* vapor-phase conversion of Ti(CH₃)Br₃ and Al(CH₃)₃ into Ti(CH₃)₂Br₂ and Al(CH₃)₂Br by exchange of ligands: ωB97M-V//ωB97X-D3(BJ) (remark: not checked against measurements; a lower saddle may exist) transition-state enthalpy at 298 K (relative to the separated reactants, singlet path, step 1 of 2) -12.3 kJ/mol
* gas-phase ligand exchange Pt(CH₃)₂(cod) + Al(CH₃)₂Cl → Pt(CH₃)(cod)Cl + Al(CH₃)₃, cod: 1,5-cyclooctadiene: ωB97M-V//ωB97X-D3(BJ) (remark: not checked against measurements; the saddle lies below the separated products; part of the path wasn't followed, so the barrier may be higher) transition-state enthalpy at 298 K (relative to the separated reactants, singlet path) -2.8 kJ/mol
* gas-phase ligand exchange Ir(acac)(cod) + Al(CH3)2Cl → Ir(cod)Cl + Al(acac)(CH3)2, acac: acetylacetonate, cod: 1,5-cyclooctadiene: PBE0-D3(BJ)//ωB97X-D3(BJ) (remark: not checked against measurements; one step's saddle wasn't found in DFT) transition-state enthalpy at 298 K (relative to the separated reactants, singlet path, step 2 of 2) -82.3 kJ/mol
* oxidative addition Ru(C₆H₆)(g) + CH₄(g) → RuH(C₆H₆)(CH₃)(g): ωB97M-V//ωB97X-D3(BJ) (ωB97X-V for some structures) (remark: this method missed its lab check on activation energies; spin-contaminated; a lower saddle may exist; a far lower saddle may exist) transition-state enthalpy at 298 K (relative to the separated reactants, singlet path, step 1 of 2) 8.2 kJ/mol